Simulation summary

Task: estimate the r2SCAN+rVV10//rev-vdW-DF2 result for breakdown of CNH already adsorbed on N/Ti-terminated TiN(100) into NH* and adsorbed C (remark: the same calculation in rev-vdW-DF2 missed its lab check).
Answer: forward activation barrier from the adsorbed reactant 1.51 eV

Q: What does r2SCAN+rVV10//rev-vdW-DF2 give for surface decomposition of HCHO* to CH2* + O* on the Si termination of tetragonal-phase MoSi2(112) (remark: the same calculation in rev-vdW-DF2 missed its lab check; the surface itself rearranges)?
A: The forward activation barrier from the adsorbed reactant is 0.98 eV and the ETS − E(gas-phase reactant) is -1.03 eV.

Q: What does RPBE//rev-vdW-DF2 give for the formation of cyclo[CH(SiI2)CHCHCHCH]* and I* from cyclo[CH(SiI3)CHCHCHCH]* on the Si termination of MnP-type RhSi(011) (lattice constants b < a < c) (remark: the barrier may be too low, as DFT didn't follow the whole path)?
A: The forward activation barrier from the adsorbed reactant is 0.93 eV and the ETS − E(gas-phase reactant) is 0.87 eV.

Q: What does rev-vdW-DF2 give for the ligand dissociation step on Al-terminated gamma-TiAl(110) (Al(CH3CH(CH3)O)(CH3)* → Al(CH3)* + CH3CH(CH3)O*) (remark: this method missed its lab check)?
A: The forward activation barrier from the adsorbed reactant is 0.52 eV.

Task: estimate the rev-vdW-DF2 result for the reaction NHCH2CH2N* → NCH2CH2N* + H* on Al/Ni-terminated NiAl(110) (remark: this method missed its lab check).
Answer: forward activation barrier from the adsorbed reactant 1.02 eV

Q: What does r2SCAN+rVV10//rev-vdW-DF2 give for the TaN(10-11) surface reaction C2H4* → CH2CH* + H* (ε phase, N-terminated slab) (remark: the same calculation in rev-vdW-DF2 missed its lab check)?
A: The forward activation barrier from the adsorbed reactant is 0.82 eV and the ETS − E(gas-phase reactant) is -1.54 eV.

Q: What does optB88-vdW//rev-vdW-DF2 give for the elementary step CNH* + * → CN* + H* on Mo(110) (remark: the same calculation in rev-vdW-DF2 missed its lab check)?
A: The forward activation barrier from the adsorbed reactant is 0.97 eV.

Task: estimate the r2SCAN+rVV10//rev-vdW-DF2 result for the reaction C2H5* → C2H4* + H* on Si-terminated Mo3Si(110) (remark: the same calculation in rev-vdW-DF2 missed its lab check).
Answer: forward activation barrier from the adsorbed reactant 1.23 eV

Task: estimate the RPBE//rev-vdW-DF2 result for the elementary step AlHCl2* + * → AlHCl* + Cl* on Co(0001) (remark: a bond is so stretched that an adsorbate may be little more than its pieces; the path may not begin at the reactant's pose; the top lies below the separated reactants or products).
Answer: forward activation barrier from the adsorbed reactant -0.02 eV

Task: estimate the rev-vdW-DF2 result for PH3(ads) → PH2(ads) + H(ads) on NiSi(010) (Ni/Si termination, b < a < c) (remark: this method missed its lab check).
Answer: forward activation barrier from the adsorbed reactant 0.42 eV and ETS − E(gas-phase reactant) -0.60 eV

Task: estimate the r2SCAN+rVV10//rev-vdW-DF2 result for the elementary step CH3CH2CHCH2* + * → CH3CHCHCH2* + H* on Ru(0001) (remark: the same calculation in rev-vdW-DF2 missed its lab check).
Answer: forward activation barrier from the adsorbed reactant 0.37 eV and ETS − E(gas-phase reactant) -1.54 eV

Task: estimate the optB88-vdW//rev-vdW-DF2 result for decomposition of adsorbed IrCl(CO) to adsorbed IrCl and adsorbed CO on the Ir(111) surface (remark: the same calculation in rev-vdW-DF2 missed its lab check).
Answer: forward activation barrier from the adsorbed reactant 0.37 eV

Q: What does rev-vdW-DF2 give for Al(N(CH3)2)2I → Al(N(CH3)2)I + N(CH3)2 (all species adsorbed, Al3Ta(110), Al termination) (remark: this method missed its lab check)?
A: The forward activation barrier from the adsorbed reactant is 0.95 eV and the ETS − E(gas-phase reactant) is -2.26 eV.

Task: estimate the RPBE//rev-vdW-DF2 result for the reaction Zr(N(CH3)2)* → Zr* + N(CH3)2* on Si-terminated ZrSi2(021) (axes c < a < b) (remark: the barrier may be too low, as DFT didn't follow the whole path).
Answer: forward activation barrier from the adsorbed reactant 1.73 eV

Q: What does optB88-vdW//rev-vdW-DF2 give for CH3CH(CH3)N* → CH3C(CH3)N* + H* on the Al-terminated θ-CuAl2(001) surface (remark: the same calculation in rev-vdW-DF2 missed its lab check)?
A: The forward activation barrier from the adsorbed reactant is 1.02 eV.

Q: What does rev-vdW-DF2 give for the reaction cyclo[CH(SiH)CHCHCHCH]* → cyclo[CH(Si)CHCHCHCH]* + H* on Sc/Si-terminated ScSi(010) (axes c < a < b) (remark: this method missed its lab check; the program warned about an electronic state)?
A: The forward activation barrier from the adsorbed reactant is 0.50 eV.